With PET-MAD-S 1.6 (machine-learned potential), we obtain for AgAlS4Zn2 [I-42m, No. 121] a mean atomic volume of 20.4 Å³ per atom. With r²SCAN, we obtain for Cu5Si [P-62m, No. 189] (uniaxial [11-20] strain of -2%) a lowest Γ-point phonon frequency excluding acoustic modes (imaginary reported as negative) of 106.3 cm^-1.